- hexagonal Sc₂TaNbN₄ in P6̄m2, (112̄0) surface plane, d_slab = 4.6 Å: PBEsol (remark: doubtful: it includes the strain energy of another functional's geometry) surface energy 3.21 J/m2